Calculated properties

Formula; Symmetry; Method; Bulk modulus [GPa]
Mg6Ir2Au; P-3m1, #164; PET-OMAD-S (machine-learned potential); 81